Computed values

* Pt5Ni7 (No. 3): MEAM (force field) wavenumber of the lowest-lying optical phonon at the Brillouin zone centre (negative if imaginary) 70.39 cm^-1